DFT-r2SCAN run on Ti5Ir3 in P4/mmm, element: Ir finished: average screening-induced shift of the iridium 4f7/2 level = 0.03 eV